When Hf₂N₅TiWZr in Imm2 is calculated with r²SCAN, the heat of formation is -1.56 eV atom⁻¹.
When an ultrathin sheet of CrI₃ is calculated with WC (remark: doubtful: it includes the strain energy of another functional's geometry), the heat of formation is -0.62 eV atom⁻¹.
When Sn2SiGe7C10 in C2 is calculated with GGA-PBE, the heat of formation is 0.43 eV atom⁻¹.
When InAlO3 in Cm is calculated with revPBE, the heat of formation is -2.06 eV atom⁻¹.
When HfO₈TiV₂ in C222 is calculated with GGA-PBEsol, the heat of formation is -2.87 eV atom⁻¹.
When Cd₄SSe₂Te in P-42m is calculated with rSCAN (remark: doubtful: it includes the strain energy of another functional's geometry), the heat of formation is -0.69 eV atom⁻¹.
We ran GGA-PBEsol on CdHgS₅Zn₃ in R3m and found that its heat of formation is -0.62 eV atom⁻¹.
We ran GGA-PBE on Ge₄Si in C2/m and found that its heat of formation is 0.02 eV atom⁻¹.